Computed values

Within HSE06 on r2SCAN geometries, an In atom (bonded to 6 O; 3.67 Å from the defect) at an O vacancy (charge +2; the missing O was bonded to 4 In; nearest metals In at 2.0 Å, In at 2.2 Å, In at 2.3 Å, In at 2.3 Å and Ga at 3.4 Å) in amorphous In-Ga-Zn oxide (In:Ga:Zn = 10:1:1) (remark: such values missed their lab check, which had only other elements; a learned potential made the glass) is found to have a quadrupole coupling C_Q of ¹¹⁵In of 158 MHz.

Within r2SCAN+rVV10, the band of the C-C stretch of CH bonded to two C and Mg (the lower in wavenumber of 2 such; one mode per cell) at the reacting site after the step O-SiMe3* + MgCp2 → O-Mg(C5H5)* + Si(C5H5)Me3 (earlier: SiMe3(NMe2) binds at O-H and loses NMe2 as HNMe2) on OH-terminated α-cristobalite SiO2(101) with 4.9 single Si-OH groups per nm² (slab model with a cell area of 1.6 nm²) (remark: the product may have lower forms) is found to have a mean length of the stretching bonds of 1.418 Å and a Cartesian force constant between the bond's two atoms (along the bond) of 28.2 eV/Å².

a freestanding Hf0.5Zr0.5O2 membrane with (011) faces and 8 cation layers, derived from the monoclinic P21/c polymorph (3 HCl adsorbed on each side of the slab per 38 Å² cell, alternating Hf and Zr cation planes) was studied in r2SCAN+rVV10 (remark: not checked against measurements; some molecules are loosely bound and turn easily; sensitive to the arrangement of H; the k-mesh can miss a band edge), where its electron affinity (from the bulk band edge, face with the higher vacuum level) equals 4.50 eV and its electron affinity (from the bulk band edge, face with the lower vacuum level) equals 3.72 eV.

Within harmonic transition-state theory on r2SCAN+rVV10//rev-vdW-DF2, reaction of adsorbed Mo(acac) with adsorbed O to give adsorbed Mo and adsorbed CH3C(O)2CHC(CH3)O on Mo(111) (acac: acetylacetonate) (remark: the same calculation in rev-vdW-DF2 missed its lab check on barriers; the saddle is only one stage's, and another may be higher; DFT didn't follow the whole path) is found to have a log10 of the forward rate constant in s⁻¹ (200 °C, per site at unit coverages) of -6.8, a log10 of the forward rate constant in s⁻¹ (300 °C, per site at unit coverages) of -3.4, a log10 of the forward rate constant in s⁻¹ (400 °C, per site at unit coverages) of -1.1 and a log10 of the backward rate constant in s⁻¹ (300 °C, per site at unit coverages) of 3.3.

A Ga atom (bonded to 4 O at 1.83 to 1.86 Å) in amorphous In-Ga oxide (In:Ga = 1:5) (defect-free, quenched sample 5) was studied in HSE06 on r2SCAN geometries (remark: such values missed their lab check; a learned potential made the glass), where its quadrupole coupling C_Q of ⁷¹Ga equals 11.8 MHz.

Within ωB97M-V/SMD//B3LYP-D4, Si–O bond cleavage at Si(OH)2-O in the Si(OH)2O(SiH2O) ring (a cluster model of strained SiO2) by H3PO4 in aqueous solution (extra explicit waters: 3, etchant: 1 M, mechanism: associative) (remark: this method missed its lab check) is found to have a Gibbs energy of the intermediate relative to the separated reactants (adduct, 25 °C) of -1.4 kJ/mol.

Pt at the coincidence interface of Cu(111) with Ta-terminated WC-type TaN(0001) (one solute atom per 0.66 nm², matched at 4:3 surface cells, rotated by 30°, TaN strained by -0.6% and -0.6%) was studied in r2SCAN (remark: not checked against measurements; an idealized interface, with no sites tried inside the TaN; the host has moments that may be an artifact; the conductor would break within itself first), where its free-surface segregation energy from a substitutional site in bulk Cu (negative if bound) (solute on the Cu fracture surface) equals -0.17 eV.

Within DD-r2SCAN, a Se substitutional on O in c-In2O3 (spin-polarized, total moment 0 μB at charge state +6 and 1 μB at charge state +5) (remark: it has rearranged away from the named sites; one charge is never the lowest (negative U); an unsure charge correction; one vibration describes it poorly; such values missed their lab check) is found to have a Huang Rhys factor (charge +6, from the geometry of charge +5) of 46, an effective phonon energy (charge +6, along the +6/+5 configuration coordinate) of 56 meV and an effective phonon energy (charge +5, along the +6/+5 configuration coordinate) of 31 meV.